At the DFT-r2SCAN level, non-crystalline Al–Si–Ta–Y–O–N (15.3 at.% Al, 14.2 at.% Si, 4.5 at.% Ta, 3.8 at.% Y, 49.7 at.% O and 12.4 at.% N) (remark: a learned potential made the glass) shows a calculated bandgap energy with band tails included of 3.31 eV.
At the DFT-HSE06 level, non-crystalline Al–Sc–O (29.6 at.% Al, 10.4 at.% Sc and 60 at.% O) (remark: a learned potential made the glass) shows a calculated bandgap energy with band tails included of 5.35 eV.
According to DFT-HSE06, non-crystalline Si–Al–Y–O–N (21 at.% Si, 10.3 at.% Al, 6.9 at.% Y, 49.4 at.% O and 12.3 at.% N) (remark: a learned potential made the glass) has a calculated bandgap energy with band tails included of 4.60 eV.
According to DFT-HSE06, non-crystalline Si–La–O (24.6 at.% Si, 10.5 at.% La and 64.9 at.% O) (remark: a learned potential made the glass) has a calculated bandgap energy with band tails included of 5.97 eV.
At the DFT-HSE06 level, amorphous Mg61Si39 oxide (remark: a learned potential made the glass) shows a calculated bandgap energy with band tails included of 5.24 eV.
At the DFT-HSE06 level, non-crystalline Si–Al–La–O (17.7 at.% Si, 14.8 at.% Al, 4 at.% La and 63.5 at.% O) (remark: a learned potential made the glass) shows a calculated bandgap energy with band tails included of 5.61 eV.
According to DFT-HSE06, non-crystalline Si–O–N (33.9 at.% Si, 62.8 at.% O and 3.3 at.% N) (remark: a learned potential made the glass) has a calculated bandgap energy with band tails included of 5.31 eV.
According to DFT-r2SCAN, non-crystalline Al–Si–O (21 at.% Al, 15.8 at.% Si and 63.2 at.% O) (remark: a learned potential made the glass) has a calculated bandgap energy with band tails included of 4.52 eV.
According to DFT-HSE06, non-crystalline Ta–Si–Y–O–N (14 at.% Ta, 13.6 at.% Si, 9.2 at.% Y, 37.9 at.% O and 25.3 at.% N) (remark: a learned potential made the glass) has a calculated bandgap energy with band tails included of 3.63 eV.